Calculated properties

[rev-vdW-DF2] surface reaction CH3N(C)CH3_ads → CH3N(C)CH2_ads + H_ads on single-crystal Ru(0001) (remark: not checked against measurements): reaction energy for separately adsorbed reactants and products = -0.02 eV
[optB88-vdW//r²SCAN+rVV10] bare (110) face of molybdenum, reaction MoOF4 → MoOF3* + F* at a full inhibitor layer of bis(dimethylamino)dimethylsilane (bound by SiMe2(NMe2)2 → SiC6H17N2* + ½ H2; 2.0 per nm²), supercell area of 1.54 nm² (remark: not checked against measurements; the inhibitors move aside, over an unknown barrier): ΔE, separated reactants → adsorbed products = -3.75 eV
[optB88-vdW//rev-vdW-DF2] elementary step MoO2Br2* + * → MoO2Br* + Br* on tetragonal MoSi2(112) with Si termination (remark: this method puts whole depositions too far uphill; the surface itself rearranges): reaction energy for separately adsorbed reactants and products = -1.01 eV
[rev-vdW-DF2] HF* + O* → OH* + F* on Rh(211) (remark: not checked against measurements): reaction energy for separately adsorbed reactants and products = -0.75 eV
[r²SCAN+rVV10] a-SiO2 with a surface OH coverage of 4.1 per nm², reaction O-H* + Ru(EtCp)2 → O-Ru(EtCp)* + EtCpH (Ru(EtCp)2 = bis(ethylcyclopentadienyl)ruthenium) at a full inhibitor layer of CF3COOH (bound by CF3COOH + OH* → C2O2F3* + H2O; 3.4 per nm²), supercell area of 1.45 nm² (remark: not checked against measurements; one patch of a glass that a learned potential made; the slab has a lower form): ΔE, separated reactants → adsorbed products = 1.50 eV
[RPBE//rev-vdW-DF2] the reaction SiH2F2* → SiHF2* + H* on Si-terminated MnP-type RhSi(011) (axes b < a < c) (remark: not checked against measurements): reaction energy for separately adsorbed reactants and products = -0.89 eV